Calculated properties

| Formula | Symmetry | Method | Result |
|---|---|---|---|
| MgNiRuIn | F-43m | r²SCAN | absorption cross section per unit volume of a small sphere in water from 400 to 700 nm 22 μm²/μm³; absorption cross section per unit volume of a small sphere in water from 700 to 1350 nm 6.2 μm²/μm³ |
| CrCmO4 | I4_122 | r²SCAN+U | local magnetic moment on Cr 0.88 Bohr magnetons; Cm local moment m_Cm 6.42 Bohr magnetons |
| BaMgZn2Si2 | P-3m1 | r²SCAN | C11 139 GPa; C12 37.5 GPa; C13 30.4 GPa; C33 75.1 GPa; C44 33.3 GPa; C14 19.9 GPa |
| Mg4In2Sn3 | P-1 | r²SCAN | DOS at E_F with SOC 0.38 per eV per atom |